Calculated properties

| crystal | symmetry | theory | result |
|---|---|---|---|
| (C3H6O)(Br2) | C2/c | r2SCAN+rVV10 | [101]-direction electron mass 0.71 m_e |
| trigonal MnInMoF<sub>6</sub> | P-31c | r2SCAN+U | m<sub>n</sub>* parallel to the (001) plane 0.91 m_e; m<sub>e</sub>* along c 0.97 m_e |
| trigonal BaZrTeO<sub>6</sub> | P-31c | r2SCAN | m<sub>n</sub>* parallel to the (001) plane 0.59 m_e; m<sub>e</sub>* along c 3.7 m_e |
| monoclinic NiMn<sub>4</sub>O<sub>8</sub> | C2/m | r2SCAN+U | electron effective mass at 2° from the normal to the ab plane 1.6 m_e; electron mass parallel to the b-axis 2.3 m_e; electron effective mass m<sub>e</sub>* at 2° from a 3.1 m_e |
| monoclinic TiCl<sub>4</sub>·5H<sub>2</sub>O | C2/c | r2SCAN+rVV10 | electron mass 15° off the [10−1] direction 6.5 m_e; electron mass 5° off the [101] direction 8.2 m_e; electron mass parallel to the b-axis 9.7 m_e |
| monoclinic Ba<sub>2</sub>InSbO | P2<sub>1</sub>/m | r2SCAN+rVV10 | electron mass parallel to the b-axis 0.14 m_e; electron mass 23° off the [10−1] direction 0.17 m_e; [101]-direction electron mass 0.97 m_e |
| monoclinic Na<sub>2</sub>NpTaN<sub>4</sub> | P2/m | r2SCAN | electron effective mass m<sub>e</sub>* at 14° from a 0.94 m_e; electron mass parallel to the b-axis 1.5 m_e; electron effective mass at 14° from the normal to the ab plane 4.3 m_e |
| C13H8Cl4N2 | P-1 | r2SCAN+rVV10 | electron effective mass m<sub>e</sub>* at 12° from a 2.5 m_e; electron effective mass at 7° from the b axis 6.5 m_e; electron effective mass at 9° from the normal to the ab plane 13 m_e |
| tetragonal AcAgF<sub>4</sub> | P4/mmm | r2SCAN | m<sub>n</sub>* parallel to the (001) plane 0.52 m_e; m<sub>e</sub>* along c 0.54 m_e |
| rhombohedral RbGa(SeO<sub>3</sub>)(SeO<sub>4</sub>) | R-3m | r2SCAN | m<sub>n</sub>* parallel to the (001) plane 0.38 m_e; m<sub>e</sub>* along c 5.0 m_e |
| orthorhombic Ca<sub>3</sub>B<sub>2</sub>N<sub>4</sub> | Cmce | r2SCAN | electron mass parallel to the b-axis 0.45 m_e; effective electron mass in the a direction 0.46 m_e; m<sub>e</sub>* along c 0.54 m_e |
| monoclinic CsFe<sub>2</sub>PdCl<sub>8</sub> | C2/m | r2SCAN+U+rVV10 | electron mass parallel to the b-axis 4.5 m_e |